First-principles data

compound	symmetry	case	theory	calculated band gap [eV]	experimental value
CoNiO2	R-3m	-	r2SCAN meta-GGA	0.40	-
ordered W0.8Mo0.2	C2/m, No. 12	under biaxial strain of +2.4% in the (100) plane	DFT (PBEsol)	0.00	-
SiBr4	P21/c	-1.5% uniaxial strain along [001]	HSE06 hybrid DFT	5.30	-
α-Ga2O3	R-3c	-	DFT (PBEsol)	2.34	band gap = 5.1 eV (α, corundum)
orthorhombic barium metatitanate	-	(001) in-plane biaxial strain of +1.5%, no out-of-plane cell relaxation	HSE06 hybrid DFT	3.92	unstrained BaTiO3 (P4mm): band gap = 3.23 eV
niobium(IV) oxide (NbO2)	-	freestanding sheet	PW91	0.00	-
ordered In0.5Ga1.5O3	Cm, No. 8	at p = 6 GPa	HSE06@PBE	3.61	In0.5Ga1.5O3 (alloy): band gap = 4.55 eV (PLD film)
PdAg3	I4/mmm, No. 139	+3% strain applied along the [001] axis	DFT-LDA	0.00	-